| Compound | Space group | Case | Method | Result |
|---|---|---|---|---|
| SeS2 (selenium disulphide) | P1 | holes | r2SCAN + spin-orbit coupling | absolute Seebeck coefficient S(T = 600 K) at doping level N = 1e+18 cm⁻³ 712 μV K⁻¹; absolute Seebeck coefficient S(T = 600 K) at doping level N = 1e+19 cm⁻³ 514 μV K⁻¹; absolute Seebeck coefficient S(T = 600 K) at doping level N = 1e+20 cm⁻³ 318 μV K⁻¹; absolute Seebeck coefficient S(T = 600 K) at doping level N = 1e+21 cm⁻³ 137 μV K⁻¹ |
| LiMnO(AsO4) | P-1 | 600 K | r2SCAN+U | wavenumber below which vibrational modes carry 50% of the heat current 88 1/cm; wavenumber below which vibrational modes carry 90% of the heat current 448 1/cm |